{"formula": "c-silicon", "case": "Nb_Si, lowest-energy configuration for each charge state", "xc": "DD-r2SCAN", "relaxation volume (charge 0) [Å³]": 10.2, "slope of the formation energy with tensile biaxial strain in the (001) plane (charge 0, minimum over orientations) [meV/%]": -98, "slope of the formation energy with tensile biaxial strain in the (001) plane (charge 0, maximum over orientations) [meV/%]": -44, "slope of the formation energy with tensile strain under uniaxial stress along [110] (charge 0, minimum over orientations) [meV/%]": -46, "slope of the formation energy with tensile strain under uniaxial stress along [110] (charge 0, maximum over orientations) [meV/%]": -21}
{"formula": "gaseous BiH3", "xc": "PBE0-D3(BJ)", "Bi-H distance (centre to ligand) [Å]": 1.785, "intrinsic atomic orbital charge on the central Bi [e]": 0.28, "Bader charge on the central Bi [e]": 0.84}
{"formula": "ferroelectric orthorhombic hafnia", "case": "V_Hf–F_O complex, lowest-energy configuration for each charge state", "xc": "DD-r2SCAN", "remark": "not checked against measurements", "relaxation volume (charge -3, Fermi level at the valence band top) [Å³]": 7.5, "relaxation volume (charge -3, Fermi level at the conduction band bottom) [Å³]": 2.0, "slope of the formation energy with tensile biaxial strain in the (001) plane (charge -3, Fermi level at the valence band top) [meV/%]": -91, "slope of the formation energy with tensile strain under uniaxial stress along [100] (charge -3, Fermi level at the valence band top) [meV/%]": 18}
{"formula": "gas-phase bond fission of PdO2 yielding PdO + O", "xc": "PBE0-D3(BJ)//ωB97X-D3(BJ)", "remark": "not checked against measurements; a ground state's spin is unsure", "bond dissociation energy at 0 K [eV]": 2.62}
{"formula": "(K, Ta) co-doped Ruddlesden-Popper Sr2TiO4 (1 K on Sr sites and 1 Ta on Ti sites per 4 formula units)", "case": "lowest arrangement found, stress-free, space group Pmm2, the ideal Ruddlesden-Popper cell's axes a ≤ b", "xc": "DFT-PBEsol", "remark": "not checked against measurements; includes local shifts around the defects", "mean polar displacement of Ti along a [Å]": 0.000, "mean polar displacement of Ti along b [Å]": 0.000, "mean polar displacement of Ti along c [Å]": 0.031}
{"formula": "tungsten", "sg": "Im-3m, No. 229", "case": "N atoms randomly occupying interstitial sites, concentration of 6.0 per 100 host sites", "xc": "DFT-PBEsol", "density [g/cm³]": 19.2, "volume change from the perfect crystal with as many sites (uncertain by 0.5 points or more) [%]": 2.9}
{"formula": "amorphous Ta2O5 with 4.7 OH per nm²", "case": "reaction O-H* + Ru(tmm)(CO)3 → O-Ru(CO)3(tmm·H)* (Ru(tmm)(CO)3 = tricarbonyl(trimethylenemethane)ruthenium) at a full inhibitor layer of butanethiol (bound by BuSH + OH* → C4H9S* + H2O; 3.1 per nm²), less one molecule per cell,, 1.27 nm² cell", "xc": "rev-vdW-DF2//r2SCAN+rVV10", "remark": "not checked against measurements; an unconfirmed saddle; one patch of a glass that a learned potential made; the slab has a lower form", "transition-state energy (relative to the separated reactants) [eV]": 0.10, "activation barrier (from the adsorbed state) [eV]": 1.00, "shift of the transition-state energy by the inhibitor (inhibited less uninhibited surface, each at its best site) [eV]": -0.23}
{"formula": "gas-phase transition state leading from WCl5 + SiH(NH2)3 to WHCl4 + SiCl(NH2)3", "case": "doublet path; second reactant: a molecular model of a hydride on nitride; surface modeled: silicon nitride", "xc": "ωB97X-D3(BJ)", "remark": "another of the model's groups binds in the highest saddle, which may lie too low", "Si-Cl distance (forming bond) [Å]": 2.40, "Si-Cl Mayer bond order (forming bond)": 0.59}
{"formula": "amorphous SiO2 on amorphous InGaZnO4", "case": "added F atom (bonded to 1 Si at 1.58 Å; 2.1 Å into the amorphous SiO2 from the interface) at an O vacancy with added F (charge +1; 2.1 Å into the amorphous SiO2 from the interface) in a stack", "xc": "PBEsol ΔSCF on HSE06 geometries", "remark": "atoms' shifts narrowly missed their lab check; one small model of the interface; includes a wider rearrangement of the stack; atoms move off their sites", "core-level F 1s binding energy (from the valence band maximum of amorphous InGaZnO4, calibrated to one measured line) [eV]": 685.11}
{"formula": "one Ta atom on a substrate-free 1T-HfSe2 single layer with an isolated Se vacancy in the upper atomic plane of Se", "xc": "r2SCAN+rVV10", "remark": "this method missed its lab check; may not be converged", "energy relative to the free atom (at the transition state for passing through) [eV]": -3.55, "energy relative to bulk Ta (at the transition state for passing through) [eV]": 4.76, "energy relative to an adatom on the pristine sheet (at the transition state for passing through) [eV]": 1.25}
{"formula": "anatase TiO2 supercell of 12 formula units containing 3 substitutional Ga (Ti site) and 1 interstitial Ga", "case": "relaxed to zero stress, lowest-energy configuration sampled, SG P1", "xc": "r2SCAN+rVV10", "remark": "not checked against measurements", "mean bond length of Ti [Å]": 1.943, "effective coordination number of Ti": 5.7, "mean bond length of Ga [Å]": 1.951, "effective coordination number of Ga": 5.6}
{"formula": "cubic indium(III) oxide", "case": "Au_In, In position of site symmetry S6, defect charge +2, defect density 1E20/cm³, electron-phonon scattering not included", "xc": "PBEsol (partly with r2SCAN force constants) + T-matrix and Boltzmann transport", "remark": "the same calculation in r2SCAN missed its lab check on dopants that give free carriers; the defect's scattering is probably a little low", "lattice thermal conductivity at 300 K (with only the defect's force-constant change) [W/(m K)]": 11.8}
{"formula": "Ru(CO)2(acac) adsorbed on the (10-11) facet of Ru", "case": "acac: acetylacetonate", "xc": "rev-vdW-DF2", "longest C-O bond length within the adsorbate [Å]": 1.38, "longest Ru-C bond length within the adsorbate [Å]": 2.27}
{"formula": "unmodified copper (100)", "case": "ordered monolayer of the carboxylic acid C12H24O2 (R-COOH → RCOO* + ½ H2, R = undecyl), molecular coverage 3.94 nm⁻², 1 per periodic cell", "xc": "optB88-vdW on rev-vdW-DF2 geometries", "remark": "not checked against measurements", "reaction energy per molecule (from the uncoated surface and the gas, negative if favourable) [eV]": -2.26}
{"formula": "N on O's site in a stack of amorphous HfO2 and amorphous SiO2 between TiN(001) electrodes with 1.7 more O per nm²", "case": "interface 1 (with the amorphous HfO2), 2.0 Å from the electrode's outermost plane, site with 2 Hf + 1 Ti neighbours, 8.6×10¹³ per cm²", "xc": "LAK", "remark": "one site in one model; not checked against measurements", "formation energy at the electrode's Fermi level (against N2 molecules and O2 molecules) [eV]": 3.39}
{"formula": "a-InGaO (In:Ga = 3:1)", "case": "O atom (bonded to 4 In at 2.18 to 2.31 Å) (the higher in coupling of 2 such), sample 2, generated by quenching, no defect introduced", "xc": "LAK on r2SCAN geometries", "remark": "such values missed their lab check; a learned potential made the glass", "quadrupole coupling C_Q of ¹⁷O [MHz]": -2.38}
{"formula": "SiH4 adsorbed on β-Si3N4(10-10) with 4.5 NH2 and 4.5 NH per nm²", "case": "coverage 0.76 per nm², intact", "xc": "CCSD(T)-corrected RPA+rSE//r2SCAN+rVV10", "remark": "not checked against measurements", "adsorption energy (negative if bound) [eV]": -0.26}
{"formula": "monoclinic β-Ga2O3 (C2/m) with 1.67% of the Ga atoms replaced by Ta (6.3×10²⁰ cm⁻³)", "case": "neutral dopant in a periodic supercell, site coordinated by 6 O, undoped r2SCAN lattice parameters, without SOC", "xc": "LAK on r2SCAN geometries", "remark": "not checked against measurements", "mean energy of the second-lowest majority-spin Ta d level in the conduction band (above the valence band edge) [eV]": 4.86, "bottom of the second-lowest majority-spin Ta d level in the conduction band (above the valence band edge) [eV]": 4.78, "top of the second-lowest majority-spin Ta d level in the conduction band (above the valence band edge) [eV]": 5.00, "filling of the second-lowest majority-spin Ta d level in the conduction band [%]": 0.0, "share on Ta of the second-lowest majority-spin Ta d level in the conduction band [%]": 68}
{"formula": "aqueous cleavage of the Ge-O bond of Ge(GeH3)3-OH (a cluster model of germanium) by HF with H3O⁺", "case": "1 M pre-complexed etchant, +3 explicit H2O, associative route", "xc": "r2SCAN-D4/SMD//B3LYP-D4", "remark": "this method missed its lab check", "Gibbs energy of the reactant complex relative to the separated reactants (25 °C) [kJ/mol]": 9.4, "Gibbs energy of the first transition state relative to the separated reactants (Ge-F forms and H transfer, 25 °C) [kJ/mol]": 19.7, "Gibbs energy of the intermediate relative to the separated reactants (adduct, 25 °C) [kJ/mol]": 13.2, "Gibbs energy of the second transition state relative to the separated reactants (Ge-O breaks and H transfer, 25 °C) [kJ/mol]": 12.6, "Gibbs energy of the product complex relative to the separated reactants (25 °C) [kJ/mol]": -1.8}
{"formula": "the Σ37 (743)[-111] symmetric tilt grain boundary in CsCl-type IrAl", "xc": "PBEsol + spin-orbit coupling + Landauer transport", "remark": "the same calculation in r2SCAN missed its lab check on pure metals' clean boundaries; may depend on the cell's size", "specific resistance [fΩ m²]": 7.38, "mean electron reflection probability [%]": 69.4, "Landauer conductance per area [×10¹⁵ S/m²]": 0.09410}
{"formula": "rutile TiO2 with 2 Ti replaced by Al and 1 oxygen vacancy in a supercell of 16 formula units", "case": "lowest-energy ordering sampled, (100) thin film, biaxial misfit strain of +1%, P1 structure, undistorted rutile axes, clamped single domain at 0 K", "xc": "DFT (LDA)", "remark": "the same calculation in r2SCAN+rVV10 missed its lab check; the rutile cell can't hold a distortion that may lower it; the cell is polar, so this may be a frozen ferroelectric's response; r2SCAN+rVV10 missed a lab check of how strain shifts anatase's soft mode; undoped rutile TiO2 comes out much too soft", "polarization induced by 1 MV/cm (normal to the film, in the softer sense) [μC/cm²]": 7.44, "energy density stored at 1 MV/cm (normal to the film, in the softer sense) [J/cm³]": 3.64}
{"formula": "Si–Si bond cleavage in the silicon cluster model Si(SiH3)(OH)2-SiH3 by aqueous HO2⁻ with the O–O bond left intact", "case": "3 extra explicit H2O, [etchant] = 1 M, associative pathway", "xc": "ωB97M-V/C-PCM//B3LYP-D4", "remark": "this method missed its lab check; the change with temperature is unreliable", "log10 of the Eyring rate per bond in s⁻¹ (80 °C, 1 mol/L of etchant)": 8.7}
{"formula": "[Fe(C3H4N2)(H2O)5]³⁺ in aqueous solution", "case": "octahedral, sextet, ligand bound by 1 ring N, protonated at ring N; ligand, in any protonation state: pyrazole", "xc": "B3LYP-D4/C-PCM with 12 explicit outer waters", "mean bond length from Fe to the ligand's ring N [Å]": 2.083, "mean bond length from Fe to water [Å]": 2.046, "number of hydrogen bonds donated to the outer waters": 10, "number of hydrogen bonds accepted from the outer waters": 1}
{"formula": "gaseous [BMe2Et]2", "xc": "PBE0-D3(BJ)", "dipole moment [D]": 0.07, "HOMO energy [eV]": -8.11, "calculated HOMO-LUMO gap [eV]": 7.85, "zero-point energy [kJ/mol]": 746.5, "standard entropy at 298 K [J/(mol K)]": 558, "harmonic wavenumber of the strongest infrared band [cm-1]": 1326}
{"formula": "hydrogenated amorphous silicon, with 10% H (modelled as H12Si108)", "case": "reaction Si-Si + H2O → Si-OH + H-Si of one molecule with one Si-Si bond, at one 2.34 Å bond picked as typical, with the attacked Si bonded to 4 Si, and the leaving Si to 4 Si at angles of 106°, 106° and 109° to the bond", "xc": "PBE0-D3(BJ) on r2SCAN+rVV10 geometries", "remark": "the same calculation in r2SCAN+rVV10 missed its lab check on reaction energies; a learned potential made the glass; other bonds change too; some cells of the glass have a lower form", "reaction energy (from the free gas and the empty glass, negative if favourable) [eV]": 1.52}
{"formula": "model structure 2 for the SiO2-on-Si(001) system", "case": "O atom (bonded to 2 Si at 1.67 to 1.68 Å with an angle of 142°; 2.9 Å from the defect's centre; 2.0 Å into the Si from the interface) at a regular Si-Si bond with added 2 H (charge 0; 1.3 Å into the Si from the interface) in a stack", "xc": "HSE06 ΔSCF", "remark": "atoms' shifts narrowly missed their lab check; one small model of the interface; atoms move off their sites; the named bond stays whole, and another breaks; includes this model's interface dipole", "core-level O 1s binding-energy shift (relative to the mean line inside the amorphous SiO2 without the defect) [eV]": -1.51}
{"formula": "α-cristobalite SiO2(101) slab with single (Q3) silanols at a coverage of 4.9 nm⁻²", "case": "O atom (in C12H15HfO; bonded to H and Hf; accepting 2 H bonds from O) of the adsorbed product of the step O-Hf(MeCp)2(OMe)* + H2O + H2O → O-Hf(MeCp)2(OH)* + MeOH + H2O (earlier: Hf(MeCp)2Me(OMe) binds at O-H and loses Me as CH4), surface concentration Γ = 0.61 nm⁻²", "xc": "r2SCAN on r2SCAN+rVV10 geometries", "remark": "the product may have lower forms", "Bader charge of O (ground state) [e]": -1.28, "Bader charge of O (with the core hole, counting its charge) [e]": -0.98, "adsorbate's gain of Bader electrons with the core hole (which overstates the charge transfer)": 0.13}
{"formula": "adsorbed Cl2 on bare amorphous InGaZnO4", "case": "coverage 0.86 per nm², reacted: split into Cl (on Zn) and Cl (on O and Zn), 1 Cl-Cl bond opened", "xc": "HSE06-D3//r2SCAN+rVV10", "remark": "not checked against measurements; one small patch, and a learned potential made the glass; other products may be lower", "reactive adsorption energy from the gas (negative if exothermic) [eV]": -1.74}
{"formula": "zinc blende boron phosphide", "sg": "F-43m, No. 216", "case": "Ni_i, zero net charge", "xc": "DFT-r2SCAN", "on-site force constant of Ni (in any direction) [eV/Å²]": 6.2}
{"formula": "HfO2/SiO2 bilayer on (001)-oriented Si0.75Ge0.25 epitaxially strained to the Si lattice", "case": "O atom (bonded to 2 Si at 1.61 to 1.69 Å with an angle of 157°; 1.7 Å from the defect's centre; 0.1 Å into the amorphous SiO2 from the Si0.75Ge0.25/SiO2 interface at the channel's lower face) at a Si dangling bond (backed by two Ge and one O) (charge -1; at the Si0.75Ge0.25/SiO2 interface at the channel's lower face) in a stack", "xc": "PBEsol ΔSCF on HSE06 geometries", "remark": "atoms' shifts narrowly missed their lab check; one small model of the interface; the alloy is an ordered stand-in", "core-level O 1s binding-energy shift (relative to the mean line inside the amorphous SiO2 on the channel's upper face without the defect) [eV]": -2.01, "initial-state part of the O 1s shift (relative to the mean line inside the amorphous SiO2 on the channel's upper face without the defect) [eV]": -0.82, "final-state (screening) part of the O 1s shift (relative to the mean line inside the amorphous SiO2 on the channel's upper face without the defect) [eV]": -1.19}
{"formula": "amorphous In-Ga-Zn oxide (In:Ga:Zn = 1:2:1)", "case": "O atom (bonded to 3 In and 1 Zn; 3.37 Å from the defect) at an O vacancy (charge +2; the missing O was bonded to 2 In and 1 Ga; nearest metals In at 2.4 Å, Ga at 2.6 Å, Ga at 2.8 Å, In at 3.0 Å and Ga at 3.2 Å)", "xc": "LAK on r2SCAN geometries", "remark": "such values missed their lab check; a learned potential made the glass", "quadrupole coupling C_Q of ¹⁷O [MHz]": -3.42}
{"formula": "clean Ge(100)-p(2×2) surface with asymmetric dimers", "case": "Al atom (in C2H6Al; bonded to 2 C, and to Ge of the surface) of reacted AlMe3 (split into C2H6Al (on Ge) and CH3 (on Ge)), surface concentration Γ = 0.78 nm⁻²", "xc": "HSE06 ΔSCF on r2SCAN+rVV10 geometries", "remark": "its lab check passed, but had no case like this; its calibration, in a metal, may not carry over; other products may be lower", "core-level Al 2p3/2 binding energy (from the vacuum level of the adsorbate-free surface, calibrated to one measured line) [eV]": 77.91}